Calculated properties

Nb6CdIn (Pm-3) by vdW-DF-C09 -> compression modulus 168 GPa
InAl2As3 (P3m1) by PET-OMat-S (machine-learned potential) -> ΔH_f -0.37 eV/atom
Ga2Si16W9 (P1), intermediate defect pair by PET-MAD-S 1.6 (machine-learned potential) -> binding energy E_b of the defect pair (negative for attraction) -0.032 eV
ordered AlAs0.8Sb0.2 (R3m) by PET-OMAD-S (machine-learned potential) -> C44 29.78 GPa, Poisson's ratio (Voigt–Reuss–Hill average) 0.274, calculated Vickers hardness (empirical relation) 4.983 GPa, polycrystalline P-wave velocity 5.254 km s⁻¹, polycrystalline shear wave velocity 2.931 km s⁻¹, Debye temperature derived from elastic moduli 336.6 K
chalcopyrite CuGaSe2(110), film thickness 11.9 Å by DFT-PBEsol -> surface energy σ 0.43 J/m²
CoNiSi2(110) (Pmc2_1), film thickness 8.2 Å by DFT-r2SCAN -> workfunction 4.53 eV
ordered W0.25Mo0.75S2 (Cm), two-dimensional (2D) nanosheet, 2 monolayers by DFT-PBE (remark: doubtful) -> E_vac − E_CBM 4.10 eV
BiBr3, Ti substituting for Bi in a sheet, 12.5% Ti by HSEsol -> valence band maximum below the vacuum level 6.96 eV
CuK5Sb2 (R-3m), S(Sb) defect, (0001) biaxial strain ε_∥ = +1.2% (ordered-cell indexing), 1 of 8 sublattice sites by PET-OMat-S (machine-learned potential) -> energy of substitution -0.88 eV
ordered Hf0.5Zr0.5Se2 (P-3m1), P(Se) defect (site 4 of 4), 1 out of 24 by DFT-PBEsol (remark: doubtful: it includes the strain energy of another functional's geometry) -> energy of substitution 1.73 eV
Al3Ru2, (001) thin film, ~7 Å thick by DFT (LDA) (remark: doubtful) -> DOS near E_F (about ±0.2 eV) 0.217 states/eV per atom
ordered Hf0.25Zr0.75O2 (I-42m) by DFT-PBE -> a-axis lattice constant 5.115 Å, lattice parameter c 10.54 Å
AlN2Ti6Tl (Fm-3m) by LAK -> mixing energy relative to Ti3TlN and Ti3AlN in the Pm-3m structure 15.43 meV per atom
4H hexagonal Ag(0001), film thickness 7.0 Å by DFT-PBEsol -> average nearest-neighbor distance ⟨d_NN⟩ 2.848 Å, slab thickness d between the centres of the outermost atoms 4.632 Å, shortest interatomic distance d_min 2.848 Å
PbS(10-10) (P6_3mc), film thickness 7.1 Å by DFT-r2SCAN (remark: doubtful: it includes the strain energy of another functional's geometry) -> surface energy σ 0.30 J/m²
MgO3Zn2 (Cm), In(Zn) defect (site 1 of 4), 12.5% In doping by DFT-PBEsol -> a-axis lattice constant 11.93 Å, unit cell dimension b 3.291 Å, lattice parameter c 7.715 Å, mean distance between the dopant and its 4 nearest neighbours 2.103 Å, change in average atomic volume 3.632 %